Simulation summary

compound, case, method, remark, result
Zn_5 cluster on the clean RuAl(110) surface, "lowest form found, unreacted with the surface", r2SCAN+rVV10, "this method missed its lab check; a larger cell may hold a lower, longer shape; the program warned about an electronic state; the slab's magnetism may be an artefact", "adatom detachment energy (one atom, final state an isolated adatom) 0.38 eV"
"6-atom Mn cluster on clean Si(100), p(2×2) asymmetric-dimer reconstruction", "lowest form found, unreacted with the surface", rev-vdW-DF2, the same calculation in r2SCAN+rVV10 missed its lab check; an atom lies within the surface; may include a change of the surface itself; the intact adatom is only metastable; the flat form isn't level, "adatom detachment energy (one atom, final state an isolated adatom) 0.89 eV"
a 5-atom Fe cluster on β-Si3N4(10-10) with 4.5 NH2 and 4.5 NH per nm², "lowest form found, unreacted with the surface", r2SCAN+rVV10, this method missed its lab check; may include a change of the surface itself; an atom lies within the surface; rests on an intact structure that is metastable against reacting with the surface, "adatom detachment energy (one atom, final state an isolated adatom) 2.46 eV"
Mn_3 cluster on 1L-WS2, "lowest form found, unreacted with the surface", PBEsol, the same calculation in r2SCAN+rVV10 missed its lab check; rests on an intact structure that is metastable against reacting with the surface; its magnetic state differs between methods, "adatom detachment energy (one atom, final state an isolated adatom) 1.41 eV"
Fe_4 cluster on the clean wurtzite ZnO(10-10) surface, "lowest form found, unreacted with the surface", r2SCAN+rVV10, this method missed its lab check; rests on an intact structure that is metastable against reacting with the surface; the flat form isn't level, "adatom detachment energy (one atom, final state an isolated adatom) 1.14 eV; energy to split into supported clusters of 2 and 2 atoms 1.29 eV"
Al_4 cluster on 1L-MoTe2, "lowest form found, unreacted with the surface", r2SCAN+rVV10, this method missed its lab check; the program warned about an electronic state, "adatom detachment energy (one atom, final state an isolated adatom) 1.46 eV"